Calculations on monoclinic Fe5Ga in C2/m, monoclinic with DFT (r2SCAN) yield a net magnetic moment μ of 2.10 Bohr magnetons per atom.

Calculations on rhombohedral ScTiO3 in R-3, rhombohedral with r²SCAN+U yield a net magnetic moment μ of 0.00 Bohr magnetons per atom.

With DFT (r2SCAN), we obtain for tetragonal Mn3Co4Ge in I4/mmm, tetragonal a net magnetic moment μ of 1.63 Bohr magnetons per atom.

Calculations on tetragonal SrZrN2 in I41/amd, tetragonal with DFT (r2SCAN) yield a net magnetic moment μ of 0.00 Bohr magnetons per atom.